Compound  Symmetry  Case  Functional  DOS near E$_{F}$ (about ±0.2 eV) [states/eV per atom]
tetragonal K$_{2}$SeO$_{4}$  I4/mmm, no. 139  on the lattice of K2TeO4  DFT (LDA)  0.340
trigonal TiSTe  P$\bar{3}$m1, no. 164  -  DFT (LDA)  0.542